At the GGA-PBEsol level, AgMo3 in #221 (in the AgAl3 lattice) shows a mean distance to the nearest neighbour of 2.852 Å and a mean distance from the Mo site to its 12 nearest neighbours of 2.852 Å.